DFT results

r²SCAN gives La₂Pd₄As₃Te (P4̄m2) a mean Bader basin volume V_Bader of La of 22.4 Å³, a mean Bader basin volume V_Bader of Pd of 19.4 Å³, a mean Bader basin volume V_Bader of As of 20.5 Å³ and a mean Bader basin volume V_Bader of Te of 23.9 Å³.

r²SCAN gives BaUTiO₆ (P2₁/c) a heat of formation of -3.4 eV/atom.

r2SCAN+U gives Bi2AlCrO6 (R3) an energy separation to the next valence band of the same spin of 0.01 eV.

r²SCAN gives Fe5Ni6Rh (Cmmm) a Fe 3d PDOS per atom integrated over occupied states of 6.6, a barycentre of the filled part of the Fe 3d band referenced to the Fermi energy of -3.18 eV, a Ni 3d PDOS per atom integrated over occupied states of 8.8, a barycentre of the filled part of the Ni 3d band referenced to the Fermi energy of -2.35 eV, a Rh 4d PDOS per atom integrated over occupied states of 8.4 and a barycentre of the filled part of the Rh 4d band referenced to the Fermi energy of -3.25 eV.

r2SCAN shifted to the HSE06 gap with spin–orbit coupling gives Ac₂NHTe (I4̄m2) a calculated optical absorption onset relative to Eg of 0.55 eV, an energy at which direct absorption first reaches 10 per micrometre of 3.28 eV, an α_dir(589 nm) of 1.3 per μm and a limiting efficiency of a 0.5-micrometre-thick solar cell based on the direct absorption spectrum of 18.5 %.

r²SCAN gives ZrSe (Pnma) a G of 62.4 GPa, an elastic modulus (E) of 158 GPa, a Poisson's ratio σ of 0.27, a mass density of 6.88 g/cm³, a hydrostatic bulk modulus of 111 GPa and a universal anisotropy of 0.96.

r²SCAN gives NaCaVO₄ (Cmcm) an electron effective mass along a of 1.6 m₀, an electron m* (∥ b) of 2.6 m₀ and a me* along c of 6.8 m₀.

r²SCAN gives Sc₂CuIn (Fm3̄m) a volume of 20 Å³ per atom.